Simulation summary

[DFT (PBE)] NiSb2 (space group Pnnm), (010) surface, 9.6 Å film: mean NN distance = 2.519 Å, separation of the film's two opposite outermost atomic planes = 8.117 Å, closest atom–atom distance = 2.478 Å